First-principles data

crystal	space group	method	formation energy per atom [eV per atom]
Mg4SSe2Te	Pmm2	MACE-MPA-0+D3(BJ) (machine-learned potential)	-1.19
Sn₂InN	R3m, #160	PBEsol	0.20
Cu₂InGaSe₃S	Cm, #8	HSE06	-0.63
IrNiGe₄	P4/mmm, #123	HSE06	-0.24